Simulation summary

formula & space group & case & theory & remark & result \\
\hline
a-HfO2/a-SiO2 stack & - & Hf atom (bonded to 1 H at 1.96 Å and 6 O at 2.00 to 2.42 Å; bonded to the added H; 0.4 Å into the amorphous HfO2 from the interface) at interstitial H (charge -1; 0.9 Å into the amorphous SiO2 from the interface) in a stack & HSE06 ΔSCF & atoms' shifts narrowly missed their lab check; one small model of the interface; the frozen core made Hf's shifts 21% too large in test molecules; not converged with the cell's size & Hf 4f BE shift (reference: mean peak position inside the amorphous HfO2, defect absent) -0.68 eV \\
BH adsorbed on Mo(321) & - & - & optB88-vdW//rev-vdW-DF2 & the same calculation in rev-vdW-DF2 missed its lab check & formation energy relative to BH3(g) and H2(g) -1.91 eV \\
monoclinic HfO2 & P21/c & Mn on Hf's site, charge -1, spin 2, about C1 symmetry, nucleus: O with 3 Hf at 2.08 to 2.18 Å and 1 Mn at 2.26 Å, 2.26 Å from the atom with the most spin & r2SCAN on HSE06 geometries & - & CQ(¹⁷O) -0.94 MHz; spin-up minus spin-down electron count in the atom's Voronoi cell 0.051 electrons \\
sapphire (Al2O3) & - & point defect Cr_Al, charge 0, spin 3/2, about C3 symmetry, nucleus: Al with 6 O at 1.85 to 1.97 Å, 2.8 Å from the atom with the most spin, mean of 3 alike & r2SCAN on HSE06 geometries & the isotropic part lacks core polarization & a_iso(²⁷Al) 3.65 MHz; axial part b of the aluminum-27 hyperfine interaction (A∥ = A_iso + 2b) 0.90 MHz \\